According to r2SCAN molecular dynamics, the recoil ejection of WF2 from the surface of surface obtained by adding 7.1 F atoms per nm² to bare W(110) (whole WF₂ group kicked away from the surface along its normal, ligands shared with neighbours included, 10 W-W and 3 F-W surface bonds, W 1.55 Å below the topmost atom, 0.85 nm² slab cell at 0 K, single trajectory, 12.25 eV recoil) has a magnetic moment within the WF2's atomic spheres (at 16.32 fs) of 0.00 μB, a magnetic moment within the WF2's atomic spheres (at 33.66 fs) of 0.00 μB, a magnetic moment within the WF2's atomic spheres (at 54.76 fs) of 1.70 μB, a magnetic moment within the WF2's atomic spheres (at 79.75 fs) of 2.34 μB, a magnetic moment within the WF2's atomic spheres (at 108.87 fs) of 2.90 μB and a magnetic moment within the WF2's atomic spheres (at 141.99 fs) of 3.33 μB.